{"compound": "thortveitite-type manganous pyrophosphate (010)", "system": "Mn-terminated, with 2 O beneath, from the bulk band edges", "method": "r²SCAN+U", "electron affinity [eV]": 1.5}
{"compound": "AlPSe3S (021)", "space_group": "P1", "system": "SeS-terminated, with AlP beneath, from the bulk band edges", "method": "r²SCAN+rVV10", "electron affinity [eV]": 5.1}
{"compound": "barium gallium nitride (Ba3Ga2N4)", "space_group": "Pnna", "system": "(111)-oriented surface, Ga-terminated, with Ba beneath, from the bulk band edges", "method": "HSE", "electron affinity [eV]": -0.3}
{"compound": "orthorhombic dicalcium silicide (101)", "system": "CaSi-terminated, with Ca beneath, from the bulk band edges", "method": "r²SCAN", "electron affinity [eV]": 2.6}
{"compound": "scandium carbodiimide (11-20)", "space_group": "R-3c", "system": "CN4-terminated, with 2 C beneath, from the bulk band edges", "method": "HSE", "electron affinity [eV]": 3.1}
{"compound": "PtP2O6F2", "space_group": "P-3", "system": "(0001) surface, ending in F over P, from the bulk band edges", "method": "r²SCAN+rVV10", "electron affinity [eV]": 5.0}
{"compound": "monoclinic tungsten dioxide (100)", "system": "O-terminated, with W beneath, from the bulk band edges", "method": "r²SCAN+U", "electron affinity [eV]": 3.9}
{"compound": "Ba3IrO6", "space_group": "C2/m", "system": "(001) surface, ending in half a plane of Ba over O, from the bulk band edges", "method": "HSE", "electron affinity [eV]": 1.3}
{"compound": "lithium dihydrogen phosphite (100)", "space_group": "Pna21", "system": "O-terminated, with Li beneath, from the bulk band edges", "method": "r²SCAN", "electron affinity [eV]": -0.3}
{"compound": "ordered Mg0.5Cd0.5Te (102)", "space_group": "I-42d", "system": "MgCdTe2-terminated, with MgCdTe2 beneath, from the bulk band edges", "method": "HSE", "electron affinity [eV]": 3.6}
{"compound": "sodium iron trifluoride (130)", "space_group": "Cmcm", "system": "NaF-terminated, with 2 F beneath, from the bulk band edges", "method": "HSE", "electron affinity [eV]": 0.6}
{"compound": "ordered Ge0.3125Si0.6875 (001)", "space_group": "P1", "system": "terminated by a half-occupied layer of Ge, with Si, Ge and Si beneath, from the bulk band edges", "method": "HSE", "electron affinity [eV]": 4.0}
{"compound": "tetragonal hafnium dioxide (001)", "system": "O-terminated, with Hf beneath, from the bulk band edges", "method": "HSE", "electron affinity [eV]": 2.7, "experiment": "HfO2 (phase not stated): electron affinity 2.5 eV"}
{"compound": "Al2SiO5", "space_group": "Pnnm", "system": "(101) surface, ending in O over O and AlSi, from the bulk band edges", "method": "HSE", "electron affinity [eV]": 2.1}
{"compound": "hexagonal tungsten disilicide (10-10)", "system": "terminated by a half-occupied layer of W, with 2 Si beneath, from the bulk band edges", "method": "HSE", "electron affinity [eV]": 3.5}
{"compound": "Al2TeSe4 (110)", "space_group": "I4/m", "system": "terminated by a half-occupied layer of Te, with Se beneath, from the bulk band edges", "method": "HSE", "electron affinity [eV]": 3.5}
{"compound": "half-Heusler ScPtSb (311)", "system": "terminated by a half-occupied layer of Sc, with Pt beneath, from the bulk band edges", "method": "HSE", "electron affinity [eV]": 2.7}
{"compound": "cesium potassium aluminum antimonide (Cs6K3AlSb4)", "space_group": "P63/mmc", "system": "(0001)-oriented surface, terminated by a half-occupied layer of Cs, with Sb beneath, from the bulk band edges", "method": "HSE", "electron affinity [eV]": 1.1}
{"compound": "calcium tantalum oxide (Ca4Ta2O9)", "space_group": "P21/c", "system": "(10-3)-oriented surface, Ca2Ta2O5-terminated, with O beneath, from the bulk band edges", "method": "r²SCAN", "electron affinity [eV]": 2.0}
{"compound": "lanthanum orthophosphate (10-10)", "space_group": "P6222", "system": "terminated by 2 O, with 2 O and La2P2 beneath, from the bulk band edges", "method": "r²SCAN", "electron affinity [eV]": 2.0}
{"compound": "Zn2GeAs4 (100)", "space_group": "Pnma", "system": "As-terminated, with Zn2GeAs beneath, from the bulk band edges", "method": "r²SCAN", "electron affinity [eV]": 4.4}
{"compound": "cobaltous hydroxide (110)", "space_group": "C2/m", "system": "OH-terminated, with Co beneath, from the bulk band edges", "method": "HSE", "electron affinity [eV]": 0.8}
{"compound": "Si2BAs (112)", "space_group": "I-42d", "system": "BAs-terminated, with Si beneath, from the bulk band edges", "method": "HSE", "electron affinity [eV]": 4.7}
{"compound": "SbO(AsO4)", "space_group": "P212121", "system": "(011)-oriented surface, O-terminated, with O, As and O beneath, from the bulk band edges", "method": "r²SCAN", "electron affinity [eV]": 6.1}
{"compound": "cesium mercury chloride (Cs3HgCl5)", "space_group": "Pnma", "system": "(010)-oriented surface, Cs-terminated, with Cl beneath, from the bulk band edges", "method": "HSE", "electron affinity [eV]": 1.5}
{"compound": "mercury beryllium telluride (Hg2BeTe3)", "space_group": "Cmc21", "system": "(110)-oriented surface, Te-terminated, with Hg beneath, from the bulk band edges", "method": "r²SCAN+rVV10", "electron affinity [eV]": 4.2}
{"compound": "half-Heusler GdPtSb (100)", "system": "Pt-terminated, with GdSb beneath, from the bulk band edges", "method": "HSE", "electron affinity [eV]": 3.5}
{"compound": "byströmite (magnesium antimonate)", "system": "(110)-oriented surface, terminated by 3 O, with Mg2Sb4O6 beneath, from the bulk band edges", "method": "r²SCAN", "electron affinity [eV]": 6.2}
{"compound": "rubidium mercury tin telluride (Rb2HgSnTe4)", "space_group": "I-42m", "system": "(110)-oriented surface, terminated by a half-occupied layer of Rb, with Te beneath, from the bulk band edges", "method": "r²SCAN+rVV10", "electron affinity [eV]": 2.6}
{"compound": "ordered Hg0.5Zn0.5S (010)", "space_group": "Cm", "system": "HgZnS2-terminated, with HgZnS2 beneath, from the bulk band edges", "method": "r²SCAN", "electron affinity [eV]": 5.0}
{"compound": "triclinic bismuth niobate (001)", "system": "O-terminated, with Bi beneath, from the bulk band edges", "method": "r²SCAN", "electron affinity [eV]": 3.8}
{"compound": "manganese indium gallium fluoride (MnInGaF6)", "space_group": "P312", "system": "(2-1-14)-oriented surface, terminated by 2 F (out of MnInGaF4), with F, MnInGaF2 (out of MnInGaF4) and F beneath, from the bulk band edges", "method": "r²SCAN+U", "electron affinity [eV]": 3.0}